Within ωB97M-V//ωB97X-D3(BJ), the gas-phase dissociation Ge(CH2Ph)Cl3⁻ → GeCl3 + CH2Ph⁻ (remark: not checked against measurements) is found to have a D(0 K) of 3.40 eV.

Within ωB97M-V//ωB97X-D3(BJ), TaOI⁺ → O⁺ + TaI in the gas phase (remark: not checked against measurements; a ground state's spin is unsure) is found to have a D(0 K) of 14.29 eV.

Within ωB97M-V//ωB97X-D3(BJ), the gas-phase dissociation OsOF2⁻ → OsF2 + O⁻ (remark: not checked against measurements) is found to have a D(0 K) of 6.28 eV.

Within ωB97M-V//ωB97X-D3(BJ), the gas-phase dissociation InH2(NEtMe)⁺ → InH2 + NEtMe⁺ (rearranged) (remark: not checked against measurements) is found to have a D(0 K) of 0.58 eV.

Within ωB97M-V//ωB97X-D3(BJ), the gas-phase dissociation Te(NCO)2⁺ → Te(NCO)⁺ + NCO (remark: not checked against measurements) is found to have a D(0 K) of 2.64 eV.

the gas-phase dissociation HfCp(OH)3⁺ → Hf(OH)3 + Cp⁺ was studied in ωB97M-V//ωB97X-D3(BJ) (remark: not checked against measurements), where its D(0 K) equals 4.24 eV.

CoH(CO)⁻(g) → Co(CO)(g) + H⁻(g) was studied in ωB97M-V//ωB97X-D3(BJ) (remark: not checked against measurements; the double hybrid and the other functionals disagree; spin-contaminated), where its D(0 K) equals 3.30 eV.

elimination of a neutral Cl atom from the gas-phase SnCl₃(OCH₂CF₃)⁺ cation, with rearrangement of the resulting SnCl₂(OCH₂CF₃)⁺ was studied in ωB97M-V//ωB97X-D3(BJ) (remark: not checked against measurements), where its D(0 K) equals 1.24 eV.

Within ωB97M-V//ωB97X-D3(BJ), MoOCl(NH₂)⁻(g) → MoO(NH₂)(g) + Cl⁻(g) (remark: not checked against measurements) is found to have a D(0 K) of 2.44 eV.

Within ωB97M-V//ωB97X-D3(BJ), the gas-phase dissociation AlH(NEtMe2)⁺ → AlH + NEtMe2⁺ (remark: not checked against measurements) is found to have a D(0 K) of 2.13 eV.

the dissociation of gaseous Hf(OH)₂⁻ into Hf(OH) and OH⁻ was studied in ωB97M-V//ωB97X-D3(BJ) (remark: not checked against measurements), where its D(0 K) equals 4.01 eV.

Within ωB97M-V//ωB97X-D3(BJ), AlH₂I⁻(g) → AlH₂(g) + I⁻(g) (remark: not checked against measurements) is found to have a D(0 K) of 1.46 eV.